Q: What does the RPA on a reaction (on r2SCAN's orbitals, with some energies from r2SCAN) give for Mo1 O8 Ta2 (Cm) (reaction: anode_Li) (remark: from its rivals)?
A: The mean voltage with Li down to 0.05 V by the RPA is 1.31 V.

Task: estimate the the RPA on a reaction (on r2SCAN's orbitals, with some energies from r2SCAN) result for Mn2 Ni1 S4 (Fd-3m) (remark: from its rivals).
Answer: mean voltage with Li down to 0.05 V by the RPA 1.73 V

Q: What does the RPA on a reaction (on r2SCAN's orbitals, with some energies from r2SCAN+rVV10) give for S9 Sc4 Zr5 (P-6m2) (remark: from its rivals)?
A: The mean voltage with Li down to 0.05 V by the RPA is 0.39 V.

Q: What does the RPA on a reaction (on r2SCAN's orbitals, with some energies from r2SCAN+rVV10) give for S11 Sc7 Zr2 (P-1) (reaction: anode_Li) (remark: from its rivals)?
A: The mean voltage with Li down to 0.05 V by the RPA is 0.42 V.